DFT results

Crystal & Symmetry & Functional & Result \\
\hline
Sc6GeSe3S2 & C2/m & r²SCAN & product of resistivity and electron mean free path along the least favourable axis 24.0 ×10⁻¹⁶ Ω m² \\
CaFe₂Si₂ & I4/mmm & r²SCAN & CIELAB lightness L* 76; a* -1; CIELAB b* 4; chroma (C*ab) 5 \\
CrMnAs₂ & Pnnm & r²SCAN & elastic constant C44 42.9 GPa; elastic constant C55 76.5 GPa; elastic constant C66 73.5 GPa \\
Ca₃Pd₈Sb & R3m & r²SCAN & closest Pd–Pd contact distance 2.69 angstrom; shortest Pd–Sb distance 2.77 angstrom; shortest Ca–Pd distance 3.01 angstrom \\
Rb₂Tl₃I₅ & C2/m & r²SCAN+rVV10 & shortest Tl–I distance 3.38 angstrom; shortest Rb–I distance 3.72 angstrom \\
Er₃BeCrS₇ & P6₃ & r²SCAN & shortest Be–S distance 2.10 angstrom; shortest Cr–S distance 2.39 angstrom; shortest Er–S distance 2.64 angstrom \\
ordered Cd₀.₅Zn₀.₅Se & P3m1 & r²SCAN+rVV10 shifted to the HSE06 gap & computed offset of the absorption onset above the band gap 0.06 eV; photon energy at which the direct absorption coefficient reaches 10 μm⁻¹ 3.42 eV; α_dir(589 nm) 3.2 per μm; ideal solar conversion efficiency of a 0.5 micron thick PV cell without phonon-assisted absorption 25.1 % \\
Ba₂BiAmO₆ & C2/m & r²SCAN & effective mass of electrons 3.10 m₀ \\